Simulation summary

crystal	space group	functional	result
ThP2O7	P21	r2SCAN meta-GGA	computed VBM–CBM gap 6.0 eV
Cr8PaTiSn7As7O48	P1	r²SCAN+U	B_0 219 GPa
Li3IrPd4Cd4In4(102) slab	P4/mmm	r²SCAN+rVV10	surface energy σ 1.2 J m-2
GdMg7Hg24SbTe31	R3m	r²SCAN+rVV10	formation energy per atom -0.4 eV per atom
TaOBr3	P4_2/mnm	r²SCAN+rVV10	computed VBM–CBM gap 2.6 eV
Ru9Rh6PdAu8	C2/m	r2SCAN meta-GGA	net spin moment 0.0 μ_B/atom
WPt3	C2/m	r2SCAN meta-GGA	density 20.99 g cm⁻³; cohesive energy 6.56 eV per atom; Fermi-level density of states 0.53 per eV per atom
GaAsSe	Pnma	r2SCAN meta-GGA	B_0 19 GPa